SnC2Si9 in Cm, no. 8 by PET-OMAD-S (machine-learned potential) → energy of formation 0.35 eV per atom
HgZnSSe(11-20) surface in R3m, no. 160, thickness t = 4.1 Å by HSE06@PBE → electron affinity 3.69 eV
beta-Ge3N4 in P63/m, neutral H interstitial, 28-atom cell, N-rich by DFT (PBE) → defect formation energy 1.50 eV
SrGa2H2 in P-3m1, no. 164, neutral missing strontium atom, pure-element reservoirs, 30-atom supercell by DFT (PBE) → defect formation energy 3.29 eV
Al5PAs4 in Cm by DFT (PBEsol) → lattice constant a 13.22 Å, lattice constant b 3.988 Å, lattice constant c 9.764 Å
costibite cobalt sulfoantimonide(100) surface in Pmn2_1, no. 31, thickness t = 3.6 Å by DFT (PBEsol) → mean distance to the nearest neighbour 2.237 Å, distance between the film's outermost nuclei 2.538 Å, shortest distance between two atoms 2.116 Å
In4Ga2Se5S in Cm, no. 8 by PBE+D3(BJ) → mean electron mass 0.09 electron masses
HfTi2N3(001) surface in Immm, no. 71, thickness t = 9.2 Å by DFT (PBE) (remark: doubtful: it includes the strain energy of another functional's geometry) → surface energy 2.60 J/m²